Q: What does r2SCAN+D3(BJ) give for AlIn4GaSe6 (space group Cm)?
A: The formation energy is -0.69 eV per atom.

Q: What does hybrid DFT (HSE06) give for orthorhombic Pd3Ti2 (space group Cmcm) (remark: doubtful: it includes the strain energy of another functional's geometry)?
A: The formation energy is -0.73 eV per atom.

Task: estimate the DFT-LDA result for GeSiO4 (space group P-421m) (remark: doubtful: it includes the strain energy of another functional's geometry).
Answer: formation energy -2.53 eV per atom

In the lab, In2Au (Fm-3m) shows a formation enthalpy of -18 kcal/mol (298.15 K).
Task: estimate the DFT-LDA result for blue gold (In2Au) (remark: doubtful: it includes the strain energy of another functional's geometry).
Answer: formation energy -0.26 eV per atom

Task: estimate the DFT (r2SCAN) result for rhombohedral Al2Ga2Co3 (space group R-3m).
Answer: formation energy -0.31 eV per atom

Q: What does WC give for monoclinic PbGe3SSe3 (space group Cm)?
A: The formation energy is -0.31 eV per atom.

Task: estimate the PET-OMAD-S (machine-learned potential) result for tetragonal Al4Ti2Hf (space group I4/mmm).
Answer: formation energy -0.38 eV per atom

Task: estimate the mBEEF result for BiAsSe (space group Pnma) (remark: doubtful: it includes the strain energy of another functional's geometry).
Answer: formation energy -0.08 eV per atom

Task: estimate the hybrid DFT (HSE06) result for FePd2Se2 (space group Ibam) (remark: doubtful: it includes the strain energy of another functional's geometry).
Answer: formation energy -0.24 eV per atom

Q: What does DFT (PBEsol) give for cubic Al4Cu3Co5Mn4 (space group P-43m)?
A: The formation energy is -0.22 eV per atom.

Q: What does r2SCAN+D3(BJ) give for a sheet of Sb2S3 (space group P21/m) (1 layer)?
A: The formation energy is -0.22 eV per atom.

Q: What does DFT (r2SCAN) give for orthorhombic Al2BiLaO6 (space group Imm2)?
A: The formation energy is -2.93 eV per atom.